DFT results

second saddle point along the reaction path for In–O bond rupture by H3PO4 in water-solvated InF2(H2O)-OIn(OH)2(H2O) (cluster model for In2O3), 3 further explicit waters, etchant at 1 mol/L, a path on which the metal first binds the new group; at this point: In-O breaks and H transfer by ωB97M-V/SMD//B3LYP-D4 => In-O Wiberg bond order (bond to the leaving group) 0.20, net atomic charge of the indium centre from intrinsic atomic orbitals 1.60 e, IAO charge on the leaving O -0.76 e
second transition state in the aqueous cleavage of the In-O bond of In(OH)2(H2O)-OSi(OH)3 (a cluster model of a silicate of In) by F⁻, 3 further explicit waters, etchant at 1 mol/L, a path on which the metal first binds the new group; at this point: 2 H transfers by ωB97M-V/SMD//B3LYP-D4 => In-O Wiberg bond order (bond to the leaving group) 0.25